When a (20-21) slab of hexagonal AcRh6Sn4 (space group P-6m2) is calculated with DFT-r2SCAN, the surface energy is 1.38 J/m^2.
We ran DFT-r2SCAN on a (22-1) slab of monoclinic KBaBAs2O8 (space group Cc) and found that its surface energy is 0.62 J/m^2.